Computed values

Within LAK ΔSCF on r²SCAN geometries, a Zn atom (neighbours O at 1.92, 1.94, 2.01 and 2.04 Å; nearest metal Ga at 3.24 Å; 2.35 Å from the defect) at an O vacancy (charge +2; the missing O was bonded to 1 In, 1 Ga and 2 Zn; nearest metals Zn at 2.2 Å, Zn at 2.4 Å, In at 2.4 Å, Ga at 3.0 Å and In at 3.6 Å) in amorphous InGaZnO4 (remark: not checked against measurements; a learned potential made the glass; includes a lasting rearrangement of the glass; without the cell's charged background, about 0.2 eV higher per unit of positive charge) is found to have a Zn 2p core-level shift (CLS) from the mean Zn binding energy in the pristine film of -0.37 eV.

Within HSE06 ΔSCF on r²SCAN geometries, a Zn atom (neighbours O at 1.98, 2.00, 2.02 and 2.07 Å; nearest metal Ga at 3.03 Å) in amorphous In-Ga-Zn oxide (In:Ga:Zn = 1:3:2) (defect-free, quenched sample 3) (remark: not checked against measurements; a learned potential made the glass) is found to have a Zn 2p core-level shift (CLS) from the mean Zn binding energy in the pristine film of -0.22 eV.

A Zn atom (bonded to 5 O at 1.97 to 2.30 Å; 6.1 Å into the amorphous InGaZn4O7 from the interface) in a stack of a-HfO₂ on a-InGaZn₄O₇ was studied in HSE06 ΔSCF (remark: atoms' shifts narrowly missed their lab check; one small model of the interface), where its Zn 2p core-level shift with respect to the mean binding energy in the a-InGaZn₄O₇ interior equals -0.47 eV.

Within r²SCAN ΔSCF, a Zn atom (neighbours O at 1.91, 1.91 and 1.98 Å; H at 1.74 Å; nearest metal Zn at 3.03 Å; 1.74 Å from the defect) at an O vacancy holding one H (charge +1; as H on metal; the missing O was bonded to 3 In and 1 Zn; nearest metals Zn at 1.9 Å, In at 2.1 Å, In at 2.5 Å, In at 2.6 Å and Zn at 3.5 Å) in amorphous 2:1:1 indium-gallium-zinc oxide (remark: not checked against measurements; a learned potential made the glass; without the cell's charged background, about 0.2 eV higher per unit of positive charge) is found to have a Zn 2p core-level shift (CLS) from the mean Zn binding energy in the pristine film of 0.25 eV.

A Zn atom (neighbours O at 1.80, 1.87 and 1.97 Å; nearest metal In at 2.99 Å) in amorphous In-Ga-Zn oxide (In:Ga:Zn = 4:2:3) (defect-free, quenched sample 1) was studied in HSE06 ΔSCF on r²SCAN geometries (remark: not checked against measurements; a learned potential made the glass), where its Zn 2p core-level shift (CLS) from the mean Zn binding energy in the pristine film equals 0.83 eV.

A Zn atom (neighbours O at 1.92, 1.94, 2.00 and 2.05 Å; nearest metal Zn at 2.90 Å) in amorphous 1:1:2 indium-gallium-zinc oxide (quenched structure 6, no defects) was studied in HSE06 ΔSCF on r²SCAN geometries (remark: not checked against measurements; a learned potential made the glass), where its Zn 2p core-level shift (CLS) from the mean Zn binding energy in the pristine film equals 0.11 eV.

Within LAK ΔSCF on r²SCAN geometries, a Zn atom (with a share of the trapped electrons; neighbours O at 1.95, 1.98 and 2.10 Å; nearest metal Zn at 2.51 Å; 1.63 Å from the defect) at an O vacancy (charge 0; the missing O was bonded to 2 In and 2 Zn; nearest metals Zn at 1.6 Å, In at 2.0 Å, Zn at 2.2 Å, In at 2.6 Å and Zn at 2.7 Å) in a-InZnO (In:Zn = 1:3) (remark: not checked against measurements; a learned potential made the glass; it may ionize in a larger cell) is found to have a Zn 2p core-level shift (CLS) from the mean Zn binding energy in the pristine film of -0.28 eV.

Within HSE06 ΔSCF on r²SCAN geometries, a Zn atom (neighbours O at 1.95, 1.96 and 1.97 Å; H at 1.64 Å; nearest metal Zn at 2.77 Å; 1.64 Å from the defect) at interstitial H (charge -1; as H on metal; nearest metals Zn at 1.6 Å, Zn at 1.7 Å, Ga at 2.3 Å, Zn at 2.9 Å and Zn at 3.0 Å) in amorphous 1:3:6 indium-gallium-zinc oxide (remark: not checked against measurements; a learned potential made the glass; usually not the lowest form at this charge; without the cell's charged background, about 0.2 eV higher per unit of positive charge) is found to have a Zn 2p core-level shift (CLS) from the mean Zn binding energy in the pristine film of -0.23 eV.

A Zn atom (bonded to 3 O at 1.88 to 2.21 Å and 1 N at 1.98 Å; bonded to the added N; 0.2 Å into the amorphous In3GaZn2O8 from the interface) at an O vacancy with added NH (charge 0; 1.1 Å into the amorphous In3GaZn2O8 from the interface) in a stack of amorphous Al2O3 on amorphous In3GaZn2O8 was studied in PBEsol ΔSCF on HSE06 geometries (remark: atoms' shifts narrowly missed their lab check; one small model of the interface), where its Zn 2p binding energy shift relative to the average inside the defect-free amorphous In₃GaZn₂O₈ equals 0.07 eV, its ΔE_init(Zn 2p) relative to the mean binding energy inside defect-free a-In₃GaZn₂O₈ equals -0.07 eV and its final-state shift ΔEFS(Zn 2p) vs. the mean line inside a-In₃GaZn₂O₈ without the defect equals 0.14 eV.

A Zn atom (neighbours O at 1.91, 1.96, 1.97 and 2.04 Å; nearest metal In at 2.91 Å; 3.96 Å from the defect) at interstitial H (charge +1; as a hydroxyl; nearest metals In at 2.3 Å, Zn at 2.5 Å, In at 2.6 Å, In at 2.6 Å and In at 2.9 Å) in a-InZnO (In:Zn = 1:1) was studied in r²SCAN ΔSCF (remark: not checked against measurements; a learned potential made the glass; without the cell's charged background, about 0.2 eV higher per unit of positive charge), where its Zn 2p core-level shift (CLS) from the mean Zn binding energy in the pristine film equals 0.08 eV.

Within LAK ΔSCF on r²SCAN geometries, a Zn atom (neighbours O at 1.94, 1.99 and 2.05 Å; H at 1.59 Å; nearest metal Zn at 3.02 Å; 1.59 Å from the defect) at interstitial H (charge -1; as H on metal; nearest metals Zn at 1.6 Å, Zn at 1.7 Å, Ga at 2.8 Å, Zn at 3.3 Å and Ga at 3.3 Å) in amorphous 2:1:2 indium-gallium-zinc oxide (remark: not checked against measurements; a learned potential made the glass; usually not the lowest form at this charge; without the cell's charged background, about 0.2 eV higher per unit of positive charge) is found to have a Zn 2p core-level shift (CLS) from the mean Zn binding energy in the pristine film of 0.12 eV.

Within r²SCAN ΔSCF, a metal with a share of the trapped electrons at an O vacancy holding one H (charge -1; with two electrons trapped on metals) in a-InZnO (In:Zn = 1:5) (remark: not checked against measurements; a learned potential made the glass; without the cell's charged background, about 0.2 eV higher per unit of positive charge; most sites may ionize in a larger cell; most sites are probably less stable than at charge +1) is found to have an average Zn 2p chemical shift at 6 zinc sites from the mean zinc binding energy in the defect-free film of 0.21 eV, a minimum Zn 2p core-level binding-energy shift over 6 Zn sites (relative to the Zn mean in the defect-free film) of -0.15 eV and a ΔBE(Zn 2p) relative to the Zn mean in the defect-free film (max of 6 Zn sites) of 0.61 eV.